formula & space group & system & theory & remark & result \\
\hline
Nd2ScSi2 & P4/mbm & (110) surface & DFT (r2SCAN) & - & E$_{surf}$ 1.4 J m-2 \\
AlGaN$_2$(100) [Pmc2$_1$] [wurtzite (11-20)] grown on LaN(100) [Fm$\bar{3}$m] & - & - & r2SCAN+rVV10 & - & ideal work of separation (W$_{sep}$) 2.75 J m-2; minimum atom–atom distance between film and substrate 1.99 Å; interfacial dipole energy 2.59 eV \\
Ge/AlAs0.1875P0.5625Sb0.25 on GaAs(110) & - & - & HSE06 + SOC & this method failed a lab check: barrier for electrons & E$_c$(AlAs$_{0.1875}$P$_{0.5625}$Sb$_{0.25}$) - E$_c$(Ge) -0.180 eV \\
orthorhombic Al$_2$InN$_3$ & #36 & - & r2SCAN+rVV10 & - & volume 12 Å^3/atom \\
P-3m1 TiTe2(0001) on F-43m GaN(111)A & - & - & r2SCAN+rVV10 with HSE06 band edges & this method failed a lab check: a barrier's change between two metals on one substrate & barrier height Φ$_{Bn}$ 0.161 eV; barrier height Φ$_{Bp}$ 2.84 eV \\
C2/c SrSiO3(11-1) on I4/mmm Ba2HfS4(001) & - & - & r2SCAN+rVV10 with HSE06 band edges & - & E$_v$(SrSiO$_3$) - E$_v$(Ba$_2$HfS$_4$) -2.96 eV; E$_c$(SrSiO$_3$) - E$_c$(Ba$_2$HfS$_4$) 1.88 eV \\
Gd$_3$NbO$_7$(010) [Cmcm] grown on Cu$_2$ZnSnS$_4$(001) [I$\bar{4}$] & - & - & r2SCAN+rVV10 & - & minimum atom–atom distance between film and substrate 1.67 Å \\
Pd(111) deposited on CaSnO$_3$(001) & - & - & r2SCAN+rVV10 with HSE06 band edges & - & barrier height Φ$_{Bn}$ 1.22 eV \\